Computed values

Bi2MoO6(100) (Pca21) on Y2MoO6(010) (C2/c) by r2SCAN+rVV10 → work of separation (WoS) 1.78 J m-2, shortest distance across the interface 2.17 Å, interface dipole barrier -0.230 eV
niobium(110) (Im-3m) on PtSn(10-10) (P63/mmc) by r2SCAN+rVV10 → work of separation (WoS) 2.86 J m-2, shortest distance across the interface 2.74 Å, Φ(Nb) − Φ(PtSn) 0.144 eV
yttrium orthoferrite (100) (Pnma) on silicon(110) (Fd-3m) by r2SCAN+rVV10 → work of separation (WoS) 2.59 J m-2, shortest distance across the interface 1.68 Å, interface dipole barrier -0.808 eV
yttrium disilicide (001) (I41/amd) on molybdenum phosphide (0001) (P-6m2), lattice match 3 by r2SCAN+rVV10 → work of separation (WoS) 4.32 J m-2, shortest distance across the interface 2.38 Å, Φ(YSi2) − Φ(MoP) 0.334 eV